Computed values

r2SCAN+U gives MgMn2Cr2O8 [No. 44] a net magnetic moment μ of 0.0 μ_B/atom.
DFT (r2SCAN) gives Rb3LuF6 [No. 14] an occupied Rb p-band center of -7.87 eV and an energy of the F p band bottom relative to the Rb p band top of 5.02 eV.
DFT (r2SCAN) gives NaAu3 [P3m1] a calculated E_g of 0.0 eV.
DFT (PBE) predicts that DyNiGe2 [No. 71] has an enthalpy of formation of -0.7 eV per atom.
DFT (PBE) predicts that KCuO [No. 63] has a net magnetic moment μ of 0.0 μ_B/atom.
DFT (r2SCAN) predicts that CaCu2O4 [No. 2] has a net magnetic moment μ of 0.0 μ_B/atom.
PBE force theorem, Monte Carlo gives LiMnPdGe [No. 216] (transition: Curie) a Curie temperature from the magnetic force theorem of 753 K.
r2SCAN+rVV10 predicts that Li5TlS4 [No. 164] has an enthalpy of formation of -1.2 eV per atom.
Measurements on Pr2SnS5 (Pbam) find a density of 5.382 g/cm³ (orthorhombic, from X-ray cell). DFT (PBE) gives Pr2SnS5 [No. 55] a theoretical density of 5.15 g/cc, an E_compound − E_competing phases of -7 meV per atom and a D(E_F) of 0.02 per eV per atom.
DFT (r2SCAN) gives TaMoC [No. 33] (spin-paired calculation) a theoretical density of 12.25 g/cc, an E_coh of 7.48 eV per atom and a D(E_F) of 0.46 per eV per atom.
hybrid DFT (HSE06) predicts that CsBaUZrO6 [No. 113] has a calculated E_g of 3.8 eV.
DFT (r2SCAN) predicts that Ta2CoOsIr4 [No. 123] has an enthalpy of formation of -0.6 eV per atom.